SrCaTe2(10-14) slab (space group R-3m), top layer SrCaTe2, then SrCaTe2 by r2SCAN+rVV10 => mean in-plane tensile surface stress 0.7 N/m
Zr8ON2(100) slab (space group C2/m), top layer Zr, then Zr3N by r2SCAN => mean in-plane tensile surface stress 2.1 N/m
SrNiIn4(010) slab (space group Cmcm), top layer half a layer of In, then In by r2SCAN => mean in-plane tensile surface stress 0.3 N/m
YScCu(001) slab (space group Pnma), top layer Y, then Cu by r2SCAN => mean in-plane tensile surface stress 1.2 N/m